the gas-phase reaction ReO3(NEtMe) → ReO3 + NEtMe was studied in r²SCAN-D4//PBE0-D3(BJ) (remark: not checked against measurements), where its bond dissociation enthalpy, ΔH_298 equals 349.2 kJ/mol. polar orthorhombic (Pca21) Hf0.5Zr0.5O2 with Dy on 6.25% of the cation sites and compensating vacancies on 1.56% of the O sites (stress-free, one quasi-random Hf15Zr15Dy2O63 cell) was studied in r²SCAN+rVV10, where its density equals 8.238 g/cm³ and its effective polar phonon frequency ω_eff equals 303 cm-1. Within rev-vdW-DF2, the reaction CCCHCCF2* → CCCHCCF* + F* on Al-terminated θ-CuAl2(001) (remark: not checked against measurements) is found to have a reaction energy at infinite separation of the adsorbed species of -1.90 eV. Within r²SCAN+rVV10, the reaction [C4H9O3P]H* + Hf(OtBu)4 → [C4H9O3P]Hf(OtBu)3* + tBuOH (Hf(OtBu)4 = tetrakis(tert-butoxo)hafnium) at a full inhibitor layer of butylphosphonic acid (bound by BuPO3H2 + OH* → PC4H10O3* + H2O; 3.3 per nm²), less one molecule per cell, on amorphous HfO2 with 6.7 OH/nm² (1.19 nm² cell) (remark: not checked against measurements; crowded by its periodic images; one patch of a glass that a learned potential made) is found to have an Ea from the adsorbed state of 0.79 eV. gaseous GaBr3(C2H4) (name: tribromo(ethylene)gallium) was studied in ωB97M-V//ωB97X-D3(BJ), where its proportion of C 2p character in the extra electron's orbital in the optimised anion structure equals 78 %, its proportion of Br 4p character in the extra electron's orbital in the optimised anion structure equals 8 %, its proportion of Ga 4s character in the extra electron's orbital in the optimised anion structure equals 5 % and its r_rms (added-electron orbital, anion at its optimized geometry) equals 1.9 Å. Within transition-state theory on rev-vdW-DF2//r²SCAN+rVV10, the reaction Hf-N-H* + Si2Cl6 → Hf-N-Si(SiCl3)Cl2* + HCl (next cycle's ligand exchange; following N-H* + HfCl4 → N-HfCl3* + HCl and then N-HfCl3* + NH3 → N-HfCl2(NH2)* + HCl and then N-HfCl2(NH2)* + NH3 → N-HfCl(NH2)2* + HCl and then N-HfCl(NH2)2* + NH3 → N-Hf(NH2)3* + HCl; the grafted Hf is bonded to one N and two NH2 of the surface; SiCl3 = trichlorosilyl) on beta-Si3N4 (0001) surface, 6.0 NH2/nm² + 6.0 NH/nm² (1.50 nm² cell) (remark: r2SCAN+rVV10 missed its lab check on barriers; a higher saddle may lie on the way; a lower path may exist; the products lie above the transition state) is found to have a log10 of the rate constant in s⁻¹ from the adsorbed state at 100 °C of 6.4, a log10 of the rate constant in s⁻¹ from the adsorbed state at 200 °C of 7.7, a log10 of the rate constant in s⁻¹ from the adsorbed state at 300 °C of 8.5 and a log10 of the rate constant in s⁻¹ from the adsorbed state at 400 °C of 9.1. Within rev-vdW-DF2, the reaction TiI4* + SiCl3* → TiI3* + SiCl3I* on Si-terminated TiSi(210) (axes b < c < a) (remark: this method missed its lab check; close to its periodic image, so may depend on the cell's size; a lower path, on which other bonds change too, may exist; a much lower path may exist) is found to have an activation energy relative to the separately adsorbed reactants of 2.49 eV. Within HISS, phosphorus-site oxygen complexed with gallium-site zinc in zinc blende gallium phosphide (net spin 0 μB at charge 0 and 1 μB at charge -1) (remark: one charge is never the lowest (negative U); one vibration describes it poorly; such values missed their lab check) is found to have a Huang–Rhys factor S for relaxation in charge state 0 from the geometry of charge state -1 of 35, an energy of the effective phonon mode at charge 0, 1D configuration coordinate for the 0/-1 transition of 23 meV, an energy of the effective phonon mode at charge -1, 1D configuration coordinate for the 0/-1 transition of 17 meV and a luminescence band width at 0 K for capture of a hole by the defect with charge -1 of 0.14 eV. Within ωB97M-V//ωB97X-D3(BJ), gaseous HfF (name: hafnium monofluoride) (remark: spin-contaminated) is found to have a Hf 5d contribution to the hole orbital after ionisation without geometry relaxation of 79 %, a Hf 6s contribution to the hole orbital after ionisation without geometry relaxation of 11 %, a share of the vertical-ionization hole orbital not accounted for by the isolated atoms' occupied shells of 10 % and an rms radius of the orbital vacated by ionization without geometry relaxation of 1.4 Å. interstitial O in amorphous In-Ga-Zn oxide (In:Ga:Zn = 3:1:1) was studied in DD-PBE0 (remark: a learned potential made the glass; not checked against measurements, and a related check on crystals missed), where its σ of ε(0/-2) over sites equals 0.26 eV and its standard deviation σ of the site-resolved (0/-2) charge-state transition levels referenced to the valence-band maximum equals 0.24 eV. Cl substituting for Si at the coincidence interface of C54 TiSi2(001) with two sheets of graphene (most stable site, one solute atom per 0.59 nm², matched at 1:4 surface cells, rotated by 0.1°, graphene strained by -2.8% and -3.4%, with a the shortest axis and c the longest) was studied in r²SCAN+rVV10 (remark: an idealized interface, with no sites tried inside the graphene), where its distance from the Cl solute to the nearest Ti atom equals 2.46 Å, its distance from the Cl solute to the nearest Si atom equals 2.82 Å, its distance from the Cl solute to the nearest C atom equals 3.14 Å, its Q_Bader(Cl solute) equals -0.75 e and its Cl solute Voronoi volume equals 19.9 Å^3. Within rev-vdW-DF2, the reaction Ni(CH2CHCH2)Cp(g) + 23 Al(CH3)2Cl(g) → NiAl3(s) + 17/2 AlCp(g) + 23/2 Al(CH3)Cl2(g) + 71/2 H2(g) (remark: this method missed its lab check, putting depositions too far uphill) is found to have a reaction energy (electronic) of 24.71 eV, a reaction free energy ΔG(T = 200 °C, pi = 1 bar for each gas) of 5.81 eV, a reaction free energy ΔG(T = 300 °C, pi = 1 bar for each gas) of 3.05 eV and a reaction free energy ΔG(T = 400 °C, pi = 1 bar for each gas) of 0.23 eV.